DFT (r2SCAN) gives Ca5 Se4 Te1 (space group Immm, orthorhombic) (pressure: 1 GPa) a lowest optical phonon at the zone centre (negative if imaginary) of 69.67 cm⁻¹, a mean electronic relative permittivity of 5.314 and a long-wavelength refractive index (mean over directions) of 2.305.

As measured, Ge2 N2 O1 (phase not stated) has a refractive index of 1.8 (film, GeO2 layer nitrided by long ammonia anneal). DFT (PBEsol) predicts that Ge2 N2 O1 (space group Cmc21, orthorhombic) (-0.8% isotropic strain within the (001) plane) has a lowest optical phonon at the zone centre (negative if imaginary) of 135.6 cm⁻¹, a mean electronic relative permittivity of 4.167 and a long-wavelength refractive index (mean over directions) of 2.041.

DFT (r2SCAN) predicts that As1 Br6 K2 Tl1 (space group R3, rhombohedral) has a lowest optical phonon at the zone centre (negative if imaginary) of 34.16 cm⁻¹, a mean electronic relative permittivity of 4.259 and a long-wavelength refractive index (mean over directions) of 2.064.

SevenNet-l3i5 (machine-learned potential) predicts that γ-TiCu (+3% isotropic strain within the (110) plane) has a lowest optical phonon at the zone centre (negative if imaginary) of 134.7 cm⁻¹.

DFT (PBEsol) predicts that Nb3Rh (space group Pm-3n) (+1.5% biaxial strain in the (001) plane, other dimensions held) has a lowest optical phonon at the zone centre (negative if imaginary) of 100.8 cm⁻¹.

WC predicts that Au1 Cs2 H1 (space group R-3m, rhombohedral) has a lowest optical phonon at the zone centre (negative if imaginary) of 45.40 cm⁻¹.

DFT (r2SCAN) gives Ag3 Rb1 Te2 (space group P-3m1, trigonal) (+0.8% isotropic strain within the (0001) plane) a lowest optical phonon at the zone centre (negative if imaginary) of 36.28 cm⁻¹, a mean electronic relative permittivity of 5.076, a long-wavelength refractive index (mean over directions) of 2.253 and a birefringence (extraordinary less ordinary index) of -0.137.

hybrid DFT (HSE06) gives Ni1 Pt1 Si1 (space group P4/nmm, tetragonal) a lowest optical phonon at the zone centre (negative if imaginary) of 106.3 cm⁻¹.